Simulation summary

At the AM05 level, YPd [Cmcm] shows a DOS near EF (about ±0.2 eV) of 0.664 states/eV per atom and an average Fermi velocity of 4.806 10⁵ m/s.
According to r2SCAN, monoclinic AgSbS2 [C2/c] ((100) biaxial strain, ε∥ = +2.4%, ε⊥ = 0) has a computed lowest direct band-gap energy E_dir of 1.799 eV. When unstrained AgSbS2 (miargyrite, C2/c) is measured, the band gap is 1.7 eV.
At the PBEsol level, Cu2FeAlO4 [P-3m1] shows an a of 2.822 Å, a length of lattice vector c of 11.38 Å, a calculated density of 5.796 g/cm3, a nearest-neighbor distance averaged over all atoms of 1.860 Å, a shortest Fe nearest-neighbour distance of 1.920 Å and a largest Fe–ligand distance in the first coordination shell of 1.920 Å.
At the PET-OMat-S (machine-learned potential) level, LaSe2 [P4/nmm] shows a V/N of 26 Å³/atom.